Computed values

crystal & space group & functional & volume [Å³/atom] \\
\hline
TaAl & P$\bar{6}$m2 & PET-OMat-S (machine-learned potential) & 17 \\